Simulation summary

compound	case	functional	remark	segregation energy at the most favorable segregation site, referenced to the lowest-energy bulk Mo site (negative means segregation is favorable) [eV]
N at the Σ13 (431)[-111] symmetric tilt grain boundary in bcc Mo	0.99 solute atoms per nm²	RPBE	the same calculation in r2SCAN missed its lab check	-1.50